First-principles data

ilmenite TiSnO$_{3}$ was studied in r²SCAN+rVV10, where its shear modulus G equals 30 GPa and its Young modulus equals 73 GPa.
Within DFT (r2SCAN), UB$_{2}$C (R$\bar{3}$m) is found to have a shear modulus G of 147 GPa and a Young modulus of 347 GPa.
Sc$_{3}$Ni$_{6}$Si$_{2}$ (Im$\bar{3}$m) was studied in DFT-PBEsol, where its shear modulus G equals 86 GPa and its Young modulus equals 215 GPa.
Within r²SCAN+rVV10, V$_{2}$Mo$_{2}$O$_{11}$ (R$\bar{3}$m) is found to have a shear modulus G of 32 GPa and a Young modulus of 82 GPa.
CsZr$_{2}$(AsO$_{4}$)$_{3}$ (P2$_{1}$3) was studied in DFT (r2SCAN), where its shear modulus G equals 43 GPa and its Young modulus equals 107 GPa.
Within DFT (r2SCAN), Al$_{4}$RhF$_{15}$ (R32) is found to have a shear modulus G of 63 GPa and a Young modulus of 135 GPa.
Within DFT (r2SCAN), Pd$_{2}$PtGe$_{3}$ (Pnma) is found to have a shear modulus G of 58 GPa and a Young modulus of 154 GPa.
Ca3In4Ga2As6 (C2/m) was studied in DFT (r2SCAN), where its shear modulus G equals 36 GPa and its Young modulus equals 88 GPa.
Within DFT-PBEsol, Pd$_{5}$PtSb$_{2}$ (Pbam) is found to have a shear modulus G of 44 GPa and a Young modulus of 123 GPa.
Sr$_{2}$GeO$_{4}$ (I4/mmm) was studied in DFT (r2SCAN), where its shear modulus G equals 81 GPa and its Young modulus equals 201 GPa.
Within DFT (r2SCAN), Sr$_{2}$Lu$_{4}$Si$_{9}$CN$_{16}$ (Cm) is found to have a shear modulus G of 107 GPa and a Young modulus of 268 GPa.
Within DFT (r2SCAN), α-VO(SO$_{4}$) is found to have a shear modulus G of 49 GPa and a Young modulus of 110 GPa.
Within DFT (r2SCAN), Sc$_{3}$HfTaSnB$_{8}$Sb (P3m1) is found to have a shear modulus G of 115 GPa and a Young modulus of 271 GPa.
KBa$_{4}$Sr$_{3}$Bi$_{3}$Te$_{3}$ (R3) was studied in r²SCAN+rVV10, where its shear modulus G equals 17 GPa and its Young modulus equals 42 GPa.
LiSr10Au3O15 (Cm) was studied in r²SCAN+rVV10, where its shear modulus G equals 49 GPa and its Young modulus equals 124 GPa.
MoAs$_{2}$ (C2/m) was studied in DFT (r2SCAN), where its shear modulus G equals 95 GPa and its Young modulus equals 236 GPa.
Within r²SCAN+D4, SiTeS (P2$_{1}$/c) is found to have a shear modulus G of 6 GPa and a Young modulus of 16 GPa.
Within DFT (r2SCAN), La$_{12}$UIr$_{5}$O$_{36}$ (P$\bar{1}$) is found to have a shear modulus G of 33 GPa and a Young modulus of 86 GPa.
Within DFT (r2SCAN), G-phase Ta$_{6}$Co$_{16}$Si$_{7}$ is found to have a shear modulus G of 141 GPa and a Young modulus of 356 GPa.
MnCoNiGa (I$\bar{4}$m2) was studied in DFT (r2SCAN), where its shear modulus G equals 65 GPa and its Young modulus equals 171 GPa.
AgMg$_{15}$O$_{16}$ (I4/mmm) was studied in DFT (r2SCAN), where its shear modulus G equals 105 GPa and its Young modulus equals 260 GPa.
SnSiF$_{6}$ (R$\bar{3}$) was studied in r²SCAN+rVV10, where its shear modulus G equals 14 GPa and its Young modulus equals 36 GPa.
Within DFT (r2SCAN), Zr$_{2}$CN (Fd$\bar{3}$m) is found to have a shear modulus G of 180 GPa and a Young modulus of 435 GPa.
Within DFT (r2SCAN), GePt₃Sm (P4mm, tetragonal) is found to have a shear modulus G of 53 GPa and a Young modulus of 139 GPa.
Within DFT (r2SCAN), Mg$_{2}$Cu$_{3}$Ge (P6$_{3}$/mmc) is found to have a shear modulus G of 62 GPa and a Young modulus of 155 GPa.
Within DFT (r2SCAN), Ba$_{9}$Ge$_{3}$N$_{10}$ (P6$_{3}$/m) is found to have a shear modulus G of 21 GPa and a Young modulus of 56 GPa.
NaScZr$_{2}$N$_{4}$ (R$\bar{3}$m) was studied in DFT (r2SCAN), where its shear modulus G equals 99 GPa and its Young modulus equals 243 GPa.
Within DFT (r2SCAN), V4Fe2Pt3 (I4/mmm) is found to have a shear modulus G of 108 GPa and a Young modulus of 281 GPa.
Na$_{2}$BiSbO$_{6}$ (R3) was studied in DFT (r2SCAN), where its shear modulus G equals 36 GPa and its Young modulus equals 93 GPa.
K$_{2}$ReO$_{4}$ (I4/mmm) was studied in DFT (r2SCAN), where its shear modulus G equals 42 GPa and its Young modulus equals 107 GPa.
Tb$_{4}$TaAl$_{12}$ (Im$\bar{3}$m) was studied in DFT (r2SCAN), where its shear modulus G equals 49 GPa and its Young modulus equals 122 GPa.
NaGaSi$_{2}$O$_{6}$ (I4$_{1}$/a) was studied in DFT (r2SCAN), where its shear modulus G equals 28 GPa and its Young modulus equals 72 GPa.